Simulation summary

According to DFT (PBEsol), ZrOSe (P4/nmm) has a calculated minimum vertical band gap of 0.418 eV. At the DFT (LDA) level, SiSe2 (I-42d) shows a calculated minimum vertical band gap of 2.480 eV. At the hybrid DFT (HSE06) level, TiPtSSe3 (P3m1) (remark: doubtful) shows a calculated minimum vertical band gap of 0.840 eV. At the rev-vdW-DF2 level, As2SSe2 (R-3m) ((0001) in-plane biaxial strain of -1.5%) shows a calculated minimum vertical band gap of 0.468 eV. According to MS2, ScIn2N3 (P-3m1) has a calculated minimum vertical band gap of 1.304 eV. At the HISS level, tetragonal zircon BiVO4 (I41/amd) (+1.6% biaxial strain in the (001) plane, other dimensions held) shows a calculated minimum vertical band gap of 4.453 eV. According to hybrid DFT (HSE06), Y4Al3N7 (R3m) has a calculated minimum vertical band gap of 1.962 eV and a harmonic mean of the directional hole effective masses of 0.461 m_0. According to hybrid DFT (HSE06), InAlO3 (R3m) (-3.6% biaxial strain in (11-20), no Poisson relaxation) has a calculated minimum vertical band gap of 4.769 eV.